Computed values

Crystal & Symmetry & System & Functional & Atomic volume [Å³/atom] \\
\hline
hexagonal MnAl$_5$ & P-62m & biaxial ε$_∥$ = +1.5%, (0001) plane & r2SCAN & 14 \\
TiCu2Si & P4/mmm & - & vdW-DF-cx & 13 \\
trigonal GeBi$_4$STe$_6$ & P-3m1 & - & BEEF-vdW & 34 \\
SrSnN2 & I-42d & - & PBEsol & 17 \\